DFT results

tetragonal iridium oxide (IrO$_{2}$) (P4$_{2}$/mnm), bound H–vacancy pair, with the vacancy on the Ir site,, hydrogen absorbed from gaseous H$_{2}$ at a site bordered by 1 O, counting the cost of creating the vacancy by moving one Ir to its elemental phase
functional: r2SCAN+rVV10 on rescaled r2SCAN geometries
remark: not checked against measurements
solution energy (without zero-point energy): 2.08 eV
solution energy (with zero-point energy from r2SCAN): 2.24 eV

hexagonal niobium silicide (NbSi$_{2}$) (P6$_{2}$22), off-center substitutional Cl at the Nb site
functional: PBEsol + defect scattering theory
remark: not checked against measurements
residual resistivity in the dilute limit (averaged over directions): 69.0 μΩ cm per at.%

gas-phase dissociative electron attachment e⁻ + AlMe(OH2) → Al(OH2) + CH3⁻
functional: PBE0-D3(BJ)//ωB97X-D3(BJ)
remark: not checked against measurements; a structure keeps a stray imaginary mode
thermochemical threshold energy at 0 K: 2.95 eV

In-Ga-Zn oxide (amorphous, 3:1:2 metal atomic ratio), H that isn't a hydroxyl's at an O vacancy holding one H (charge 0; with one electron trapped on metals)
functional: r2SCAN meta-GGA
remark: not checked against measurements; a learned potential made the glass; such forms are almost never the stable ones; most sites may ionize in a larger cell
isotropic ¹H hyperfine coupling (mean over 4 sites): 65 MHz
isotropic ¹H hyperfine coupling (lowest of 4 sites): 31 MHz
isotropic ¹H hyperfine coupling (highest of 4 sites): 103 MHz
scatter (1σ) of the isotropic ¹H hyperfine coupling (over 4 sites): 29 MHz

wz-AlN:Mg,Si with 25% Mg and 25% Si as percentages of all cation sites, stress-free, Al$_{24}$Mg$_{12}$Si$_{12}$N$_{48}$ SQS supercell, one configuration, monodomain
functional: DFT-LDA
remark: not checked against measurements
piezoelectric constant e33: 1.61 C/m²
piezoelectric constant e31: -0.62 C/m²
piezoelectric constant e15: -0.34 C/m²
piezoelectric constant e31,f of a clamped film: -1.16 C/m²

amorphous InGaZnO4, O atom (neighbours Ga at 1.89 Å (which has 4 O), In at 2.12 Å (6 O), Zn at 2.17 Å (4 O), In at 2.19 Å (5 O); 2.78 Å from the defect) at an O vacancy (charge 0; the missing O was bonded to 1 In, 1 Ga and 2 Zn; nearest metals In at 1.7 Å, Zn at 1.9 Å, Zn at 2.1 Å, Ga at 2.6 Å and In at 3.3 Å)
functional: LAK on r2SCAN geometries
remark: such values missed their lab check; a learned potential made the glass
quadrupole coupling C_Q of ¹⁷O: -2.76 MHz
field-gradient asymmetry η: 0.26

isolated Pt atom on unsupported graphene with a divacancy whose rim has 4 C sites occupied by N
functional: r2SCAN+rVV10
remark: this method missed its lab check
binding energy (at its deepest site, against the free atom, positive if bound): 8.19 eV
energy relative to bulk Pt (at its deepest site): -2.08 eV
energy relative to an adatom on the pristine sheet (at its deepest site): -6.44 eV

Mo3Al (Pm-3n), O trapped at a vacancy of Mo, O next to 1 Al and 3 Mo, including the vacancy's formation, O taken from H2O with release of H2, removed Mo referred to the pure element
functional: r2SCAN meta-GGA
remark: not checked against measurements
solution energy (without zero-point energy): 3.61 eV
solution energy (with zero-point energy): 3.38 eV

the reaction Mo(N(CH3)2)* + H* → Mo* + HN(CH3)2* on Mo(111)
functional: optB88-vdW//rev-vdW-DF2
remark: the same calculation in rev-vdW-DF2 missed its lab check; a lower minimum lies just before the saddle
activation barrier from the separately adsorbed reactants: 1.64 eV

Ni on Ru(0001) in pseudomorphic registry, 2 ML film
functional: r2SCAN+rVV10
work function: 4.47 eV
shortest distance from the first layer to substrate Ru: 2.56 Å
Bader charge per atom of the first layer: 0.06 e
magnitude of the top layer's Hirshfeld spin moment per atom: 0.91 μB
top layer's d-band centre relative to the Fermi level: -1.67 eV

atomic H adsorbed on α-cristobalite SiO2(101) with 4.9 NH2 per nm², coverage 0.61 per nm²
functional: HSE06-D3//r2SCAN+rVV10
remark: not checked against measurements; the surface is metastable, as it has a lower form
adsorption energy (negative if bound): -0.04 eV
adsorption energy (against half a free H2 molecule): 2.23 eV

polar orthorhombic (Pca21) HfO2 with N on 1.56% of the anion sites and F on 1.56% of the anion sites, stress-free, Hf32O62NF cell, single domain, axis 1 the long one and 3 along the polarization as counted from fluorite
functional: DFT (PBEsol)
remark: not checked against measurements
piezoelectric constant d33: -1.7 pm/V
piezoelectric constant d31: -2.6 pm/V
piezoelectric constant d32: -1.9 pm/V
piezoelectric constant d15: -2.5 pm/V
piezoelectric constant d24: 7.2 pm/V
piezoelectric constant d33,f of a clamped film (along c): -3.08 pm/V